Q: What does PBEsol on HSE06 geometries give for a Ti_Mg-Ga_Mg pair in periclase (magnesium monoxide) (charge 0, spin 1/2, about C2v symmetry, nucleus: Mg with 6 O at 2.01 to 2.12 Å, 5.0 Å from the atom with the most spin, mean of 2 alike) (remark: this charge is never the stable one)?
A: The ²⁵Mg quadrupolar coupling constant CQ is -4.71 MHz and the N↑ − N↓ in the atom's Voronoi cell is -0.001 electrons.

Task: estimate the r2SCAN on HSE06 geometries result for a Mg_Al-Ge_Al pair in wurtzite aluminium nitride in P6_3mc, #186 (charge +1, spin 1/2, about Cs symmetry, nucleus: Mg with 4 N at 1.99 to 2.20 Å, part of the defect, 2.2 Å from the atom with the most spin) (remark: the isotropic part lacks core polarization).
Answer: isotropic hyperfine constant a(²⁵Mg) 6.34 MHz and ²⁵Mg axial hyperfine parameter b (A∥ = a + 2b) -1.79 MHz

Task: estimate the harmonic transition-state theory on RPBE//rev-vdW-DF2 result for cleavage of MoF5* into MoF4* + F* on a tetragonal MoSi2(112) slab terminated by Si and pre-covered by 6.5 CH3 per nm² (1.24 nm² cell) (remark: the surface itself rearranges; the layer rearranges into a higher form than its reference, and a lower one may exist; the layer has a lower arrangement that the search missed; the saddle has no imaginary mode on a rigid slab; may include a further rebuilding of the surface; may be too fast, as any rise to the separated fragments isn't counted; the reactant is unbound in this method, so this means little).
Answer: log10 of the forward rate constant in s⁻¹ at 200 °C 7.6, log10 of the forward rate constant in s⁻¹ at 300 °C 8.4 and log10 of the forward rate constant in s⁻¹ at 400 °C 9.0

Task: estimate the DFT-PBEsol result for titanium(III) nitride(243) surface in Fm-3m, #225 (unreconstructed, vicinal to Ti-ended (111), second lowest-energy edge termination in PBEsol at midway chemical potentials, whose least coordinated atom is Ti with 2 neighbours, stoichiometric) (remark: not checked against measurements).
Answer: vacuum work function 3.90 eV
In experiments on TiN (Fm-3m), the work function is 3.74 eV (approximate value).

Task: estimate the HSE06 on r2SCAN geometries result for an O atom (bonded to 2 Ga and 1 Zn at 1.83 to 1.93 Å) in amorphous In-Ga-Zn oxide (In:Ga:Zn = 1:2:1) (defect-free, quenched sample 7) (remark: such values missed their lab check; a learned potential made the glass).
Answer: ¹⁷O NMR quadrupolar coupling parameter C_Q 5.84 MHz

Q: What does RPBE give for grain boundary diffusion of Ag in bcc Mo along the Σ3(111)[1-10] symmetric tilt boundary (remark: the same calculation in r2SCAN missed its lab check)?
A: The migration energy of the substitutional silver–molybdenum vacancy complex along [1-10] is 1.22 eV, the migration energy of the substitutional silver–molybdenum vacancy complex along [11-2] is 1.22 eV, the migration activation energy Em of interstitial(cy) Ag parallel to [1-10] is 1.29 eV and the migration activation energy Em of interstitial(cy) Ag parallel to [11-2] is 1.29 eV.

Task: estimate the DFT-r2SCAN result for Br_i in titanium monosilicide in Pnma, #62 (most stable site, Br takes a site of Si and pushes that atom out, Br next to 5 Ti and 2 Si, host Si displaced off the lattice sites) (remark: rough, from a coarse k-mesh).
Answer: relaxation volume 27.4 Å³

Q: What does PBEsol on HSE06 geometries give for an Al_Sn-Al_Sn pair in rutile tin(IV) oxide (charge 0, spin 1, about C1 symmetry, nucleus: Sn with 6 O at 2.02 to 2.26 Å, 4.86 Å from the atom with the most spin) (remark: not a gapped ground state in this method; the isotropic part lacks core polarization)?
A: The Fermi contact term of the ¹¹⁹Sn hyperfine interaction is 77.3 MHz and the anisotropic part (A∥ − a)/2 of the ¹¹⁹Sn hyperfine interaction is 1.00 MHz.

Q: What does DD-r2SCAN give for interstitial F in α-quartz SiO2 in P3221 (net spin 1 μB at charge 0 and 0 μB at charge -1) (remark: such barriers missed their lab check, and real ones can be far lower)?
A: The Marcus activation energy for electron capture by the defect in charge state 0 is 2.07 eV and the Marcus-theory energy barrier to hole capture, initial charge -1 is 0.28 eV.

Task: estimate the DFT-HSE06 result for an As-vacancy defect near the interface of pseudomorphically strained Al0.25Ga0.75As on GaAs(001) (7.8 Å into the Al0.25Ga0.75As from interface 2, at a site bonded to 1 Al + 3 Ga) (remark: one site in one model; a metastable level; this method missed its lab check).
Answer: (+3/+2) charge transition level above the VBM of GaAs 0.02 eV, trap level (+3/+2) below EC of GaAs 1.23 eV, (+3/+2) charge transition level above the VBM of Al0.25Ga0.75As 0.16 eV, trap level (+3/+2) below EC of Al0.25Ga0.75As 1.41 eV, (+1/0) charge transition level above the VBM of GaAs 0.67 eV and trap level (+1/0) below EC of GaAs 0.58 eV

Task: estimate the RPBE result for TaAl3 in I4/mmm (D022 structure, under a constant hydrostatic pressure of 4 GPa, in shear on (001) along [010], other stresses relaxed, stress and strain counted from the hydrostatic state) (remark: past the first instability in r2SCAN).
Answer: true shear stress at a shear strain of 24.5% 17.6 GPa, true shear stress at a shear strain of 28% 18.1 GPa and true shear stress at a shear strain of 31.5% 17.6 GPa

Q: What does DFT-r2SCAN give for Ca_Nb in niobium trialuminide in I4/mmm, #139 (rich limits set by the pure elements or spontaneous vacancies, ignoring other compounds) (remark: not checked against measurements)?
A: The defect formation energy of dissolved Ca, Nb-rich chemical potentials, bulk Ca reference is 2.82 eV and the defect formation energy of dissolved Ca, Al-rich chemical potentials, bulk Ca reference is 0.90 eV.

Task: estimate the HSE06 on r2SCAN geometries result for an O atom (bonded to 4 In; 3.44 Å from the defect) at interstitial H (charge -1; as a hydroxyl; nearest metals Zn at 2.5 Å, In at 2.6 Å, In at 2.9 Å, In at 2.9 Å and In at 3.0 Å) in a-In-Zn-O (cation ratio In:Zn = 5:1) (remark: such values missed their lab check; a learned potential made the glass; it may ionize in a larger cell; metals trap two of the electrons, and in HSE06 such forms are almost never as stable as charge +1).
Answer: ¹⁷O NMR quadrupolar coupling parameter C_Q -2.97 MHz

Task: estimate the DFT-r2SCAN result for Cu_i at the Ga-terminated core of the Lomer dislocation in gallium monophosphide in F-43m, #216 (Burgers vector 1/2⟨110⟩, line along ⟨110⟩, glide plane (001), core structure: 5/7 ring, one defect per 15.4 Å of line) (remark: the crystal between the cell's cores is strongly sheared).
Answer: Cu nearest-neighbour distance at the dislocation core (q = +1) 2.27 Å, Löwdin charge on Cu at the dislocation core in charge state +1 0.77 e, core-centre distance of the minimum-energy site, charge +1 0.9 Å and percentage excess in Voronoi volume, in the pristine core, at its preferred site in charge state +1 9.1 %

Task: estimate the DFT-r2SCAN result for a Ga atom (bonded to 4 O; 3.54 Å from the defect) at interstitial H (charge -1; as H on metal; nearest metals Ga at 1.5 Å, Ga at 3.3 Å, Zn at 3.3 Å, Ga at 3.3 Å and Ga at 3.4 Å) in a-Ga-Zn-O (cation ratio Ga:Zn = 2:1) (remark: not checked against measurements; a learned potential made the glass; usually not the lowest form at this charge; includes a lasting rearrangement of the glass; without the cell's charged background, about 0.2 eV higher per unit of positive charge; with the core hole its sign may differ).
Answer: initial-state contribution to the Ga 1s binding energy shift from the average over Ga atoms in the defect-free film 0.24 eV and defect-induced initial-state shift in the Ga 1s binding energy of the same atom -0.02 eV

Q: What does harmonic transition-state theory on rev-vdW-DF2 give for the reaction NiCp(NO)* → Ni(NO)* + (Cp)* on Si-terminated NiSi2(111) precovered with 15.6 Ni per nm² (1.15 nm² cell) (remark: this method missed its lab check on clean surfaces' barriers; the surface itself rearranges; may be too fast, as any rise to the separated fragments isn't counted)?
A: The log10 of the forward rate constant in s⁻¹ at 200 °C is 6.2, the log10 of the forward rate constant in s⁻¹ at 300 °C is 7.3, the log10 of the forward rate constant in s⁻¹ at 400 °C is 8.1 and the reactive sticking coefficient at 300 °C (log10) is 0.0.